First-principles data

| Compound | System | Theory | Remark | Result |
|---|---|---|---|---|
| amorphous SiO2 surface model (OH coverage = 4.1 nm⁻²) | band of the symmetric Si-Cl stretch of Cl bonded to Si (mixed with the skeletal bend at SiH bonded to two Cl and O; one mode per cell) at the reacting site before the step O-SiHCl2* + H2O → O-SiHCl(OH)* + HCl (earlier: SiHCl3 binds at O-H and loses Cl as HCl), slab model with a cell area of 1.5 nm² | PBEsol | one small patch, and a learned potential made the glass | mean internuclear distance r of the bonds taking part in the stretch 2.059 Å |
| clean Si(001)-2×1 | band of the antisymmetric C-H stretch of CH3 bonded to Si (2 modes per cell) at the reacting site after the step SiH3CH3(g) → SiH2CH3* + H* (at the two atoms of one dimer (bare Si and bare Ge)), 2.4 nm² cell | r²SCAN+rVV10 | the product may have lower forms | mean internuclear distance r of the bonds taking part in the stretch 1.094 Å; Cartesian harmonic force constant k coupling the two atoms along their bond 30.2 eV/Å² |